First-principles data

Q: What does r2SCAN+rVV10 give for PdRh3Se8 (space group C2/m, No. 12)?
A: The mean atoms-in-molecules (AIM) basin volume for Pd is 15.6 Å^3, the mean atoms-in-molecules (AIM) basin volume for Rh is 15.3 Å^3 and the mean atoms-in-molecules (AIM) basin volume for Se is 21.6 Å^3.

Q: What does r2SCAN meta-GGA give for NbIr (space group Pmma)?
A: The mean atoms-in-molecules (AIM) basin volume for Nb is 12.7 Å^3 and the mean atoms-in-molecules (AIM) basin volume for Ir is 19.0 Å^3.

Q: What does r2SCAN+rVV10 give for TlAg2PtBr8 (space group P-1)?
A: The mean atoms-in-molecules (AIM) basin volume for Tl is 27.3 Å^3, the mean atoms-in-molecules (AIM) basin volume for Ag is 21.2 Å^3, the mean atoms-in-molecules (AIM) basin volume for Pt is 16.3 Å^3 and the mean atoms-in-molecules (AIM) basin volume for Br is 31.7 Å^3.

Q: What does r2SCAN meta-GGA give for ThRuH3 (space group Cmcm, No. 63)?
A: The mean atoms-in-molecules (AIM) basin volume for Th is 19.8 Å^3, the mean atoms-in-molecules (AIM) basin volume for Ru is 19.2 Å^3 and the mean atoms-in-molecules (AIM) basin volume for H is 5.6 Å^3.